Calculations on the fourth transition state in the aqueous cleavage of the Si-O bond of SiF3-OSiH3 (a cluster model of SiO2) by NH2OH (by its O) (3 further explicit waters, etchant at 1 mol/L, associative path; at this point: 2 H transfers) with ωB97M-V/SMD//B3LYP-D4 yield a Si–O(leaving group) Wiberg bond index of 0.52, an intrinsic atomic orbital partial charge on the central silicon atom of 1.91 e and a leaving O atom charge (IAO) of -0.98 e.
With r2SCAN-D4/SMD//B3LYP-D4, we obtain for the cleavage by HF with HCl of the Si–O bond of Si(NH2)2(OH)–OSiH3, a silicon oxynitride cluster, in aqueous medium (microsolvated by 3 additional H2O, c(preassociated etchant) = 1 mol/L, associative path) (remark: this method missed its lab check; probably overstates the barrier, as another protonated group would leave first; another path, with a much lower barrier, may be taken instead) an overall free-energy barrier ΔG‡ (25 °C, largest climb from the reactants or any earlier minimum) of 32.5 kJ/mol and a log10 of the pseudo-first-order Eyring rate constant per bond in s⁻¹ at 25 °C and 1 mol/L preassociated etchant of 7.1.
Calculations on the reaction O-Ti(C5H5)(NMe2)2* + O3 → O-Ti(NMe2)2(C5H5O3)* (oxidant's insertion; following O-H* + TiCp(NMe2)3 → O-Ti(C5H5)(NMe2)2* + HNMe2; the grafted Ti is bonded to one O of the surface) on low-cristobalite SiO2(101) with 4.9 single silanol groups per square nanometre (periodic surface cell, 1.63 nm²) with r2SCAN+rVV10 (remark: not checked against measurements; an electron probably moves on adsorption; the surface has already gained unpaired spins) yield a precursor-state adsorption energy before reaction (negative = bound) of -1.13 eV.
With rev-vdW-DF2, we obtain for the reaction PH* → H* + P* on Co/Si-terminated CoSi2(110) (remark: not checked against measurements) a ΔE_r (each adsorbed species calculated separately) of -0.41 eV.
With HSE06 on r2SCAN geometries, we obtain for hexagonal SiC (4H, P6₃mc) with 3.0×10²¹ Mn atoms/cm³ occupying 6.25% of the Si positions (periodic neutral impurity centers of 3m symmetry, pseudo-cubic site with a first shell of 4 C, pristine r2SCAN lattice vectors, non-SOC calculation) (remark: not checked against measurements; another form is close in energy, and other methods may prefer it) a dopant-induced shift ΔE of the lowest-lying sublevel of the majority-spin valence-band edge of -0.198 eV, a spectral weight carried by the lowest level split from the top of the valence band, for majority spin of 75 %, a doping-induced shift of the second-lowest level of the split valence band edge (majority spin) of 2.326 eV and a spectral weight of the next-to-lowest majority-spin level formed by the splitting of the top of the valence band of 11 %.
Calculations on an O atom (bonded to 1 Ga and 3 Zn; 2.77 Å from the defect) at an O vacancy holding two H (charge 0; as two H on metals; the missing O was bonded to 2 Ga and 1 Zn; nearest metals Ga at 1.8 Å, Ga at 1.9 Å, Zn at 2.5 Å, Ga at 2.6 Å and Zn at 3.2 Å) in amorphous In-Ga-Zn oxide (In:Ga:Zn = 1:3:6) with r2SCAN (remark: not checked against measurements; a learned potential made the glass; with the core hole its sign may differ) yield an initial-state ΔBE(O 1s) vs. the O mean in the defect-free film of 0.58 eV and an initial-state ΔBE(O 1s) vs. the same atom without the defect of 0.19 eV.
With PBEsol at r2SCAN's lattice, we obtain for the (Si_La–N_O) defect complex in A-La2O3 (charge +2, at a 4-fold site of O, C1 symmetry, local vibrational mode: the highest of 5, shared by the defect's N and Si) (remark: its lab check passed, but had no case like this) a harmonic wavenumber of 827 1/cm.
Calculations on F-43m GaAs with [Y_Ga] = 1.4×10²¹ cm⁻³ (6.25% of Ga sites) (periodic charge-neutral doping, pristine r2SCAN lattice constants, SOC not included) with LAK on r2SCAN geometries (remark: not checked against measurements) yield a CB velocity ratio (doped/undoped, corrected for zone folding, at the E_F expected for 1 e⁻ per dopant) of 0.94, a spectral weight of the unfolded conduction band at the level corresponding to one electron per dopant of 69 %, a relative Y weight in conduction-band states at the one-electron-per-dopant filling level of 16 % and a CB weight on replaced host atom (undoped, at E_F for n = N_dopant) of 3.9 %.
With binary-encounter-Bethe (BEB) theory on G0W0 levels//ωB97X-D3(BJ), we obtain for gaseous Y(OEt)3 (name: triethoxoyttrium) (remark: not checked against measurements) a total electron ionization cross section at 70 eV of 28.4 Å², a total electron ionization cross section at 100 eV of 28.0 Å², a total electron ionization cross section at 200 eV of 22.6 Å², a total electron ionization cross section at 500 eV of 13.4 Å² and a total electron ionization cross section at 1000 eV of 8.16 Å².
With r2SCAN on r2SCAN+rVV10 geometries, we obtain for reacted SiH2I2 (split into H2ISi (on N) and I (with no bond to the surface)) on Si(100)-(2×1) with every dimer capped by one NH2 and one H, the NH2 groups aligned on one side of the row (adsorbate coverage of 0.85 per nm²) (remark: other products may be lower) an adsorption-induced vacuum level shift ΔE_vac (relative to the surface without adsorbate) of 0.46 eV.
With HSE06, we obtain for H interstitial near the HfSiO4–Si(001) interface (0.2 Å into amorphous HfSiO4 from interface 2 (lower Si(001)/HfSiO4 interface), bonded to 1 O at charge +1 and to 1 Si at charge -1) (remark: one site in one model; this method missed its lab check) a trap energy E_T − E_V for the 0/-1 transition, referenced to the Si valence band of 0.71 eV, a separation of the Si conduction-band bottom from the 0/-1 charge-state transition level, E_CBM − ε of 0.41 eV, a 0/-1 CTL referenced to the VBM of amorphous HfSiO4 of 4.04 eV and a (0/-1) charge transition level below the CBM of amorphous HfSiO4 of 1.85 eV.
Calculations on adsorbed CH3CH2I → adsorbed CH3CHI + adsorbed H on Ru(0001) bearing 1.9 adsorbed chd per nm² (1.59 nm² cell, chd: 1,3-cyclohexadiene) with harmonic transition-state theory on RPBE//rev-vdW-DF2 (remark: only an estimate, as no saddle converged; further bonds break past the saddle) yield a 200 °C forward rate constant, log10(k/s⁻¹) of -2.6, a 300 °C forward rate constant, log10(k/s⁻¹) of 0.2 and a 400 °C forward rate constant, log10(k/s⁻¹) of 2.1.
With PBEsol ΔSCF on r2SCAN+rVV10 geometries, we obtain for a Zr atom (in C7H11NZr; bonded to N and 5 C, and to 3 O of the surface) of the adsorbed product of the step O-H* + O-Zr(C5H5)(NMe2)2* → (O)2Zr(C5H5)(NMe2)* + HNMe2 (earlier: ZrCp(NMe2)3 binds at O-H and loses NMe2 as HNMe2) on hydroxylated monoclinic ZrO2(-111) surface (4.5 bridging OH/nm²) (adsorbate coverage of 0.75 per nm²) (remark: its lab check passed, but had no case like this; its calibration, in a metal, may not carry over; the product may have lower forms; less sure for a transition metal in a compound) an E_B(Zr 3d5/2) (adsorbate-free surface E_vac = 0, calibrated to one experimental line) of 185.33 eV.
With r2SCAN, we obtain for held-flat layered hexagonal Zn0.67Mg0.33O with Se on the anion site at 4.17% occupancy (zero external stress, random alloy modelled by one Zn32Mg16O46Se2 SQS) (remark: not checked against measurements) a lattice constant a of 3.466 angstrom and a cell parameter c of 4.475 angstrom.
With r2SCAN, we obtain for an O atom (bonded to 1 In, 1 Ga and 1 Zn; 2.64 Å from the defect) at an O vacancy holding one H (charge -1; as H on metal; the missing O was bonded to 4 In; nearest metals In at 1.7 Å, In at 1.8 Å, In at 2.2 Å, In at 2.4 Å and Zn at 3.2 Å) in amorphous In-Ga-Zn oxide (In:Ga:Zn = 5:1:3) (remark: such values missed their lab check; a learned potential made the glass; it may ionize in a larger cell; metals trap two of the electrons, and in HSE06 such forms are almost never as stable as charge +1; the sign means little, as η is near 1) a ¹⁷O QCC (C_Q) of -4.54 MHz and an EFG asymmetry parameter η of 0.90.
Calculations on gaseous ReCl5 (name: rhenium pentachloride) with binary-encounter-Bethe (BEB) theory on G0W0 levels//ωB97X-D3(BJ) (remark: not checked against measurements) yield a k_ion (Maxwellian electrons, k_BT = 2 eV) of 4.7e-16 m³/s, a k_ion (Maxwellian electrons, k_BT = 3 eV) of 4.3e-15 m³/s, a k_ion (Maxwellian electrons, k_BT = 5 eV) of 3e-14 m³/s and a k_ion (Maxwellian electrons, k_BT = 10 eV) of 1.6e-13 m³/s.
Calculations on P21/c ZrO2 with 12.5% of the cations replaced by Sc, charge-balanced by O vacancies at 3.12% site concentration (film constrained in plane to the (111) net of the polar phase, biaxially strained by +2%, own lowest-energy orientation, alloy modeled by one Zr28Sc4O62 SQS) with PBEsol (remark: not checked against measurements) yield a one third of the trace of the static dielectric tensor at fixed strain of 21.4, a static ε^S_33 in the film frame, long axis at ~55° and twofold axis at ~55° to the film normal, normal within the obtuse monoclinic angle of 22.5, a mean electronic dielectric constant of 5.34, a minimum principal static dielectric constant (clamped, constant strain) of 18.4, an intermediate principal static dielectric constant at constant strain of 22.8 and a largest eigenvalue of the static dielectric tensor at fixed strain of 23.0.
Calculations on the reaction 2 Mo(C6H6)2(g) + 1/2 (CH3)2NNH2(g) → Mo2N(s) + 4 C6H6(g) + CH4(g) with RPBE//rev-vdW-DF2 (remark: this method missed its lab check, putting depositions too far uphill) yield an electronic reaction energy ΔE_r of -5.25 eV, a ΔG_rxn (200 °C, each gas at 1 bar) of -7.20 eV, a ΔG_rxn (300 °C, each gas at 1 bar) of -7.59 eV and a ΔG_rxn (400 °C, each gas at 1 bar) of -7.97 eV.
With rev-vdW-DF2, we obtain for an adlayer of atomic P on Al/Cu-terminated η2-CuAl(001) (axes b < c < a) (1.23 nm² cell) (remark: the surface itself rearranges) a Φ(θ = 6.5 nm⁻²) of 5.10 eV and a Bader net charge per adsorbed species (mean) at 6.5/nm² of -1.29 e.
With rev-vdW-DF2, we obtain for the reaction Rh(cyclo[CH2CHCHCHCHCH])(EtCp)* → Rh(EtCp)* + cyclo[CH2CHCHCHCHCH]* on Rh(100) (remark: this method puts whole depositions too far uphill; an adsorbate's ring lies on the surface, and has nearly left its metal) a ΔE_r (each adsorbed species calculated separately) of 0.16 eV.
Calculations on Zn on Ag's site at the coherent twin boundary on (111) in Ag (Fm-3m, no. 225) with r2SCAN (VASP) (remark: not checked against measurements) yield a segregation energy at the site closest to the fault plane (negative = bound) of -0.011 eV.
Calculations on Cl diffusion along the coincidence interface of Cu(111) with two sheets of graphene (12 surface cells on 13 of graphene, rotated 16.1°, with graphene strained by -1.5% and -1.5%) with RPBE+D4 (remark: the same calculation in r2SCAN missed its lab check; an idealized interface) yield an energy of the segregated solute minus that at its most stable site in bulk Cu of -2.35 eV.
Calculations on a Zn atom (bonded to 4 O; 3.58 Å from the defect) at an O vacancy (charge +2; the missing O was bonded to 1 In and 2 Zn; nearest metals Zn at 2.0 Å, In at 2.1 Å, Zn at 2.4 Å, Zn at 3.4 Å and Zn at 3.4 Å) in amorphous indium-zinc oxide (1:1 In:Zn) with LAK on r2SCAN geometries (remark: such values missed their lab check; a learned potential made the glass; includes a lasting rearrangement of the glass) yield a ⁶⁷Zn quadrupole coupling C_Q (eQV_zz/h) of 22.6 MHz.
With LDA on r2SCAN+rVV10 geometries, we obtain for Si on the Ga site at the 180° domain boundary on the (11-20) plane in wurtzite GaN (armchair inversion domain boundary, defect charge state +1, one defect per 114 Å² of wall area, wall kept planar as it moves) (remark: not checked against measurements; uncorrected for its images' field, which can attract the wall) an activation energy for the domain wall to step through the defect (easier direction) of 2.715 eV, an energy barrier for the DW to step through the point defect, hard direction of motion of 2.715 eV, a maximum cumulative energy rise as the domain wall passes the defect, easier direction of 2.715 eV and an overall DW propagation barrier across the defect site (harder direction) of 2.715 eV.
Calculations on an ordered monolayer of the sulfonic acid C18H38O3S (R-SO3H → RSO3* + H*, R = octadecyl, H* on a surface anion) on rutile TiO2, clean (110) surface (2-molecule cell, 3.49 molecules/nm²) with r2SCAN+rVV10 on rev-vdW-DF2 geometries (remark: this kind of calculation missed its lab check; sensitive to the slab's thickness; such changes were mostly too negative) yield a work function change upon coating (vacuum level shift, no band bending) of -0.66 eV.
With HSE06 ΔSCF on r2SCAN+rVV10 geometries, we obtain for a surface Zn atom (bonded to 3 S, and to S of the adsorbate; 2.1 Å below the adsorbate-free surface's top heavy atom) beside reacted EtSH (bonded to the surface, from which H2S came loose) on zinc-blende ZnS(110) with one H2S per outermost Zn, two thirds intact and one third as SH + H (adsorbate coverage of 0.82 per nm²) (remark: its lab check passed, but had no case like this; the surface is metastable, as it has a lower form; other products may be lower) a ΔBE(Zn 2p3/2) vs. the substrate peak of -0.07 eV.
With r2SCAN, we obtain for the Mn_Si defect in beta-SiC (neutral defect with 3 unpaired electrons) (remark: rough, as its electronic state depends on the k-points; rough, as an atom is too loosely held to be harmonic; sensitive to a small gap between the defect's levels) a Mn self-force constant along the softest principal axis of 18.0 eV/Å², an intermediate principal on-site spring constant k_mid of manganese of 20.0 eV/Å² and an on-site spring constant k_max of manganese in the direction of greatest stiffness of 20.0 eV/Å².
With CCSD(T)//ωB97X-D3(BJ), we obtain for the MoCl5⁻ + SH⁺ ion-pair channel of gas-phase MoCl5(SH) under electron impact (remark: not checked against measurements; a large triples correction) a thermodynamic energy threshold E_thr at 0 K of 7.00 eV.
With LAK on r2SCAN geometries, we obtain for an H atom (neighbours Ga at 1.55 Å (which has 3 O); nearest O at 2.69 and 2.71 Å) at an O vacancy holding one H (charge 0; as H on metal; the missing O was bonded to 2 In and 1 Ga; nearest metals Ga at 2.0 Å, In at 2.3 Å, In at 2.9 Å, Ga at 3.0 Å and In at 3.5 Å) in amorphous InGaZnO4 of low density (5.24 g/cm³) (remark: a learned potential made the glass; it may ionize in a larger cell; this form is never the stable one in HSE06) a s-projected atomic spin population (PAW sphere) of 0.002 electrons.
With r2SCAN, we obtain for a vacancy of O next to interstitial H in HfSiO4 (I41/amd) (charge -3) (remark: such values missed their lab check, which had only other elements; the frozen core may make Hf's shifts 10 to 20% too large) an initial-state Hf 4f core-level shift ΔE_B with respect to the perfect crystal for the atom at 1.6 Å from the defect centre of -3.20 eV and an initial-state Hf 4f core-level shift ΔE_B with respect to the perfect crystal for the atom at 2.1 Å from the defect centre of -1.97 eV.
With r2SCAN, we obtain for the (Ti_Si–Si_N) defect complex in β-Si3N4 (P6_3/m, no. 176) (most favourable atomic arrangement for each defect charge) (remark: the spin is unsure; not checked against measurements) a relaxation volume ΔV_rel of the +2 charge state, Fermi energy at the valence band edge of 3.3 Å³ and a relaxation volume ΔV_rel of the +2 charge state, Fermi energy at the conduction band edge of 7.9 Å³.
Calculations on the fourth transition state in the aqueous cleavage of the Sc-O bond of ScF2(H2O)-OSc(OH)2(H2O) (a cluster model of Sc2O3) by H2O2 (keeping its O-O bond) (3 further explicit waters, etchant at 1 mol/L, a path on which the metal first binds the new group; at this point: Sc-O breaks) with ωB97M-V/SMD//B3LYP-D4 yield a Sc–O(leaving group) Wiberg bond index of 0.07, an intrinsic atomic orbital partial charge on the central scandium atom of 1.46 e and a leaving O atom charge (IAO) of -0.84 e.